Formula	System	Functional	Remark	Result
SiH3CH3 adsorbed on Si-terminated Mo3Si(110) precovered with 7.4 CH3 per nm²	1.35 nm² cell	rev-vdW-DF2	the layer rearranges into a higher form than its reference, and a lower one may exist; the layer has a lower arrangement that the search missed	longest Si-H bond length in the adsorbate 1.77 Å
SiH4 adsorbed on Si-terminated PtSi(011) (axes b < a < c) precovered with 3.8 CH3 per nm²	1.58 nm² cell	rev-vdW-DF2	-	longest Si-H bond length in the adsorbate 1.50 Å
Si3H8 adsorbed on Ni/Si-terminated NiSi(111) precovered with 8.6 CO per nm²	1.16 nm² cell	rev-vdW-DF2	the surface itself rearranges	longest Si-H bond length in the adsorbate 1.51 Å; Si-Si bond length of the adsorbed species 2.35 Å